Formula; System; Theory; Remark; Result
hydrogenated amorphous SiCN with 39 atomic percent hydrogen (simulated as Si₃₆N₂₂C₂₈H₅₄); one CO2 molecule, at the transition state in the bottleneck of one simulation cell, centered 2.18 Å from the nearest atom of the unperturbed glass, shortest contact O···H 2.37 Å; r2SCAN+rVV10; "the glass is a bond-switching model; for the intact gas, which may also react with the glass; the top is approximate, as no saddle converged"; "highest harmonic normal-mode frequency of the gas species with the glass network fixed 2410 cm^-1; 2nd highest harmonic normal-mode frequency of the gas species with the glass network fixed 1350 cm^-1; 3rd largest harmonic wavenumber of the guest species with the host immobilized 630 cm^-1; 4th highest harmonic frequency from the guest-only partial Hessian 630 cm^-1; 5th highest harmonic frequency from the guest-only partial Hessian 170 cm^-1; 6th highest harmonic frequency from the guest-only partial Hessian 100 cm^-1"
amorphous SiO2 of ordinary density, built by bond switching; one Ne atom, at one cell's lowest site, centred 3.09 Å from the nearest atom of the undisturbed glass, closest contact Ne to O 3.09 Å, at rest; r2SCAN+rVV10; the glass is a bond-switching model; "highest harmonic normal-mode frequency of the gas species with the glass network fixed 60 cm^-1; 2nd highest harmonic normal-mode frequency of the gas species with the glass network fixed 40 cm^-1"
H-free a-SiO_xC_y with 9 at.% C (cell composition Si₄₂C₁₀O₆₄); one Kr atom, transition state for passage through the bottleneck of one cell (ring of 6 Si, 1 C and 5 O), centred 1.8 Å from the nearest atom of the undeformed glass, tightest contact Kr to O at 2.51 Å; r2SCAN+rVV10; the glass is a bond-switching model; "highest harmonic normal-mode frequency of the gas species with the glass network fixed 230 cm^-1; 2nd highest harmonic normal-mode frequency of the gas species with the glass network fixed 200 cm^-1"
hydrogenated amorphous SiCN with 21 atomic percent hydrogen (simulated as Si₄₆N₃₂C₂₆H₂₈); one NH3 molecule, energetically preferred site in one glass model, centered 0.46 Å from the nearest atom of the unperturbed network, closest approach H–N at 1.43 Å, guest at rest; r2SCAN+rVV10; "the glass is a bond-switching model; bonds of the glass change; for the intact gas, which may also react with the glass; counted from a lower form of the glass"; "highest harmonic normal-mode frequency of the gas species with the glass network fixed 3410 cm^-1; 2nd highest harmonic normal-mode frequency of the gas species with the glass network fixed 3250 cm^-1; 3rd largest harmonic wavenumber of the guest species with the host immobilized 1690 cm^-1; 4th highest harmonic frequency from the guest-only partial Hessian 1520 cm^-1; 5th highest harmonic frequency from the guest-only partial Hessian 1440 cm^-1; 6th highest harmonic frequency from the guest-only partial Hessian 1180 cm^-1"
amorphous silicon nitride with 20 at.% incorporated H (SiN:H, simulated as Si₄₄N₆₂H₂₆); one CH4 molecule, static, min.-energy site, 1 cell, d(center–nearest atom) = 1.91 Å in pristine glass, min. contact d(H···H) = 1.91 Å; r2SCAN+rVV10; the glass is a bond-switching model; "13th highest harmonic frequency from the guest-only partial Hessian 310 cm^-1; 14th highest harmonic frequency from the guest-only partial Hessian 220 cm^-1; 15th highest harmonic frequency from the guest-only partial Hessian 160 cm^-1"
a-BN with sp² hybridization; one Ne atom, energetically preferred site in one glass model, centered 2.9 Å from the nearest atom of the unperturbed network, closest approach Ne–B at 2.93 Å, guest at rest; r2SCAN+rVV10; "the glass is a bond-switching model; bonds of the glass change; counted from a lower form of the glass"; "highest harmonic normal-mode frequency of the gas species with the glass network fixed 110 cm^-1; 2nd highest harmonic normal-mode frequency of the gas species with the glass network fixed 80 cm^-1; 3rd largest harmonic wavenumber of the guest species with the host immobilized 50 cm^-1"
Si₄O₅N₂ with an amorphous structure; one NH3 molecule, transition state for passage through the bottleneck of one cell (ring of 7 Si, 3 N and 4 O), centred 2.03 Å from the nearest atom of the undeformed glass, tightest contact H to O at 1.94 Å; r2SCAN+rVV10; "a learned potential made the glass; a lower path may be missing"; "7th highest harmonic frequency from the guest-only partial Hessian 740 cm^-1; 8th highest harmonic frequency from the guest-only partial Hessian 460 cm^-1; 9th highest harmonic frequency from the guest-only partial Hessian 400 cm^-1; 10th highest harmonic frequency from the guest-only partial Hessian 310 cm^-1; 11th highest harmonic frequency from the guest-only partial Hessian 220 cm^-1"
Si₂₈B₆P₄O₇₅ model of BPSG with three B and two P for every 14 Si; one NH3 molecule, energetically preferred site in one glass model, centered 2.27 Å from the nearest atom of the unperturbed network, closest approach N–B at 1.67 Å, guest at rest; r2SCAN+rVV10; the glass is a bond-switching model; "7th highest harmonic frequency from the guest-only partial Hessian 840 cm^-1; 8th highest harmonic frequency from the guest-only partial Hessian 830 cm^-1; 9th highest harmonic frequency from the guest-only partial Hessian 440 cm^-1; 10th highest harmonic frequency from the guest-only partial Hessian 270 cm^-1; 11th highest harmonic frequency from the guest-only partial Hessian 210 cm^-1; 12th highest harmonic frequency from the guest-only partial Hessian 210 cm^-1"
hydrogen-containing amorphous carbon (36 at.% H, cell formula C₉₆H₅₄); one Ne atom, energetically preferred site in one glass model, centered 2.69 Å from the nearest atom of the unperturbed network, closest approach Ne–H at 2.70 Å, guest at rest; r2SCAN+rVV10; the glass is a bond-switching model; "highest harmonic normal-mode frequency of the gas species with the glass network fixed 50 cm^-1; 2nd highest harmonic normal-mode frequency of the gas species with the glass network fixed 30 cm^-1"
fluorinated silicate glass (SiOF) containing 7 at.% F (Si₃₆F₈O₆₈ cell); one HF molecule, TS geometry at one supercell's bottleneck, ringed by 13 Si and 13 O atoms and centred 2.34 Å from the nearest atom of the empty host, with a closest H–O contact of 1.80 Å; r2SCAN+rVV10; the glass is a bond-switching model; "highest harmonic normal-mode frequency of the gas species with the glass network fixed 3780 cm^-1; 2nd highest harmonic normal-mode frequency of the gas species with the glass network fixed 570 cm^-1; 3rd largest harmonic wavenumber of the guest species with the host immobilized 550 cm^-1; 4th highest harmonic frequency from the guest-only partial Hessian 210 cm^-1; 5th highest harmonic frequency from the guest-only partial Hessian 160 cm^-1"
P-doped silica glass (PSG, atomic P/Si = 1/8, Si₃₂P₄O₇₄ supercell); one CO molecule, energetically preferred site in one glass model, centered 3.19 Å from the nearest atom of the unperturbed network, closest approach C–O at 3.13 Å, guest at rest; r2SCAN+rVV10; the glass is a bond-switching model; "highest harmonic normal-mode frequency of the gas species with the glass network fixed 2180 cm^-1; 2nd highest harmonic normal-mode frequency of the gas species with the glass network fixed 120 cm^-1; 3rd largest harmonic wavenumber of the guest species with the host immobilized 110 cm^-1; 4th highest harmonic frequency from the guest-only partial Hessian 70 cm^-1; 5th highest harmonic frequency from the guest-only partial Hessian 60 cm^-1; 6th highest harmonic frequency from the guest-only partial Hessian 30 cm^-1"
hydrogenated a-SiC containing 42 atom % H (Si₄₀C₄₄H₆₀ supercell); one CO2 molecule, energetically preferred site in one glass model, centered 2.49 Å from the nearest atom of the unperturbed network, closest approach O–H at 2.32 Å, guest at rest; r2SCAN+rVV10; "the glass is a bond-switching model; for the intact gas, which may also react with the glass"; "highest harmonic normal-mode frequency of the gas species with the glass network fixed 2400 cm^-1; 2nd highest harmonic normal-mode frequency of the gas species with the glass network fixed 1350 cm^-1; 3rd largest harmonic wavenumber of the guest species with the host immobilized 620 cm^-1; 4th highest harmonic frequency from the guest-only partial Hessian 610 cm^-1; 5th highest harmonic frequency from the guest-only partial Hessian 140 cm^-1; 6th highest harmonic frequency from the guest-only partial Hessian 120 cm^-1"
bridged organosilica glass (SiCOH) with 25% CH₂ and 75% O bridges (simulated as Si₃₂C₁₆O₄₈H₃₂); one CO2 molecule, at one cell's bottleneck, in a ring of 9 Si, 1 C and 8 O atoms, centred 2.24 Å from the nearest atom of the undisturbed glass, closest contact O to H 2.08 Å, at the transition state; r2SCAN+rVV10; "the glass is a bond-switching model; a lower path may be missing"; "highest harmonic normal-mode frequency of the gas species with the glass network fixed 2440 cm^-1; 2nd highest harmonic normal-mode frequency of the gas species with the glass network fixed 1370 cm^-1; 3rd largest harmonic wavenumber of the guest species with the host immobilized 630 cm^-1; 4th highest harmonic frequency from the guest-only partial Hessian 600 cm^-1; 5th highest harmonic frequency from the guest-only partial Hessian 300 cm^-1; 6th highest harmonic frequency from the guest-only partial Hessian 190 cm^-1"
porous organosilicate glass (SiCOH) with a CH3:Si ratio of 2:3 (Si₂₇C₁₈O₄₅H₅₄ model); one HF molecule, guest at the transition state in a single cell's bottleneck, centred 2.18 Å from the closest atom of the undisturbed network, shortest nonbonded contact H···H = 2.25 Å; r2SCAN+rVV10; "the glass is a bond-switching model; a lower path may be missing"; "highest harmonic normal-mode frequency of the gas species with the glass network fixed 3940 cm^-1; 2nd highest harmonic normal-mode frequency of the gas species with the glass network fixed 430 cm^-1; 3rd largest harmonic wavenumber of the guest species with the host immobilized 120 cm^-1; 4th highest harmonic frequency from the guest-only partial Hessian 90 cm^-1; 5th highest harmonic frequency from the guest-only partial Hessian 80 cm^-1"
amorphous SiOₓ with x = 1.75 (modelled as Si40O70); one Ar atom, at one cell's bottleneck, in a ring of 7 Si and 6 O atoms, centred 2.17 Å from the nearest atom of the undisturbed glass, closest contact Ar to O 2.62 Å, at the transition state; r2SCAN+rVV10; the glass is a bond-switching model; "highest harmonic normal-mode frequency of the gas species with the glass network fixed 260 cm^-1; 2nd highest harmonic normal-mode frequency of the gas species with the glass network fixed 180 cm^-1"
borosilicate glass with four B to 15 Si (modelled as Si30B8O72); one Ar atom, at one cell's lowest site, centred 3.57 Å from the nearest atom of the undisturbed glass, closest contact Ar to O 3.58 Å, at rest; r2SCAN+rVV10; the glass is a bond-switching model; "highest harmonic normal-mode frequency of the gas species with the glass network fixed 40 cm^-1; 2nd highest harmonic normal-mode frequency of the gas species with the glass network fixed 20 cm^-1"
Al₃O₃N with an amorphous structure; one H2 molecule, energetically preferred site in one glass model, centered 2.21 Å from the nearest atom of the unperturbed network, closest approach H–O at 2.04 Å, guest at rest; r2SCAN+rVV10; "a learned potential made the glass; for the intact gas, which may also react with the glass"; "highest harmonic normal-mode frequency of the gas species with the glass network fixed 4300 cm^-1; 2nd highest harmonic normal-mode frequency of the gas species with the glass network fixed 830 cm^-1; 3rd largest harmonic wavenumber of the guest species with the host immobilized 720 cm^-1; 4th highest harmonic frequency from the guest-only partial Hessian 670 cm^-1; 5th highest harmonic frequency from the guest-only partial Hessian 610 cm^-1; 6th highest harmonic frequency from the guest-only partial Hessian 510 cm^-1"
OSG (SiCOH) with one methyl group per three Si atoms (modeled as Si₃₀C₁₀O₅₅H₃₀); one H2O molecule, at the transition state in the bottleneck of one simulation cell, centered 1.13 Å from the nearest atom of the unperturbed glass, shortest contact H···O 1.84 Å; r2SCAN+rVV10; the glass is a bond-switching model; "highest harmonic normal-mode frequency of the gas species with the glass network fixed 3820 cm^-1; 2nd highest harmonic normal-mode frequency of the gas species with the glass network fixed 3640 cm^-1; 3rd largest harmonic wavenumber of the guest species with the host immobilized 1620 cm^-1; 4th highest harmonic frequency from the guest-only partial Hessian 650 cm^-1; 5th highest harmonic frequency from the guest-only partial Hessian 340 cm^-1; 6th highest harmonic frequency from the guest-only partial Hessian 290 cm^-1"
ZrSiO₄ with an amorphous structure; one He atom, energetically preferred site in one glass model, centered 2.78 Å from the nearest atom of the unperturbed network, closest approach He–O at 2.79 Å, guest at rest; r2SCAN+rVV10; a learned potential made the glass; "highest harmonic normal-mode frequency of the gas species with the glass network fixed 170 cm^-1; 2nd highest harmonic normal-mode frequency of the gas species with the glass network fixed 90 cm^-1"
amorphous carbon-doped silicon oxide (SiCOH) with a methyl/Si molar ratio of unity (represented by Si₂₂C₂₂O₃₃H₆₆); one CO2 molecule, at the transition state in the bottleneck of one simulation cell, centered 2.23 Å from the nearest atom of the unperturbed glass, shortest contact O···H 2.40 Å; r2SCAN+rVV10; "the glass is a bond-switching model; one of the path's saddles is unconfirmed, so the barrier may be too low"; "highest harmonic normal-mode frequency of the gas species with the glass network fixed 2410 cm^-1; 2nd highest harmonic normal-mode frequency of the gas species with the glass network fixed 1350 cm^-1; 3rd largest harmonic wavenumber of the guest species with the host immobilized 640 cm^-1; 4th highest harmonic frequency from the guest-only partial Hessian 640 cm^-1; 5th highest harmonic frequency from the guest-only partial Hessian 150 cm^-1; 6th highest harmonic frequency from the guest-only partial Hessian 70 cm^-1"
amorphous SiBCN with 8% H (modelled as Si28B24N54C8H10); one H2O molecule, at one cell's bottleneck, centred 1.7 Å from the nearest atom of the undisturbed glass, closest contact O to B 1.63 Å, at the transition state; r2SCAN+rVV10; "the glass is a bond-switching model; for the intact gas, which may also react with the glass; the gas only turns or shifts at the saddle"; "highest harmonic normal-mode frequency of the gas species with the glass network fixed 3630 cm^-1; 2nd highest harmonic normal-mode frequency of the gas species with the glass network fixed 3550 cm^-1; 3rd largest harmonic wavenumber of the guest species with the host immobilized 1590 cm^-1; 4th highest harmonic frequency from the guest-only partial Hessian 800 cm^-1; 5th highest harmonic frequency from the guest-only partial Hessian 650 cm^-1; 6th highest harmonic frequency from the guest-only partial Hessian 470 cm^-1"
TiO₂ with an amorphous structure; one H2 molecule, TS geometry at one supercell's bottleneck, ringed by 5 Ti and 5 O atoms and centred 1.11 Å from the nearest atom of the empty host, with a closest H–O contact of 1.98 Å; r2SCAN+rVV10; "a learned potential made the glass; for the intact gas, which may also react with the glass"; "highest harmonic normal-mode frequency of the gas species with the glass network fixed 4250 cm^-1; 2nd highest harmonic normal-mode frequency of the gas species with the glass network fixed 1040 cm^-1; 3rd largest harmonic wavenumber of the guest species with the host immobilized 890 cm^-1; 4th highest harmonic frequency from the guest-only partial Hessian 650 cm^-1; 5th highest harmonic frequency from the guest-only partial Hessian 350 cm^-1"
Si₂N₂O with an amorphous structure; one Ar atom, at one cell's bottleneck, in a ring of 5 Si, 4 N and 1 O atoms, centred 2.05 Å from the nearest atom of the undisturbed glass, closest contact Ar to Si 2.43 Å, at the transition state; r2SCAN+rVV10; a learned potential made the glass; "highest harmonic normal-mode frequency of the gas species with the glass network fixed 380 cm^-1; 2nd highest harmonic normal-mode frequency of the gas species with the glass network fixed 300 cm^-1"
non-crystalline SiO₂ with 1 mol of OH per 6 mol of Si (simulation cell Si₃₆O₇₅H₆); one CH4 molecule, TS geometry at one supercell's bottleneck, ringed by 12 Si and 12 O atoms and centred 2.35 Å from the nearest atom of the empty host, with a closest H–O contact of 2.11 Å; r2SCAN+rVV10; the glass is a bond-switching model; "highest harmonic normal-mode frequency of the gas species with the glass network fixed 3330 cm^-1; 2nd highest harmonic normal-mode frequency of the gas species with the glass network fixed 3190 cm^-1; 3rd largest harmonic wavenumber of the guest species with the host immobilized 3160 cm^-1; 4th highest harmonic frequency from the guest-only partial Hessian 3060 cm^-1; 5th highest harmonic frequency from the guest-only partial Hessian 1560 cm^-1; 6th highest harmonic frequency from the guest-only partial Hessian 1560 cm^-1"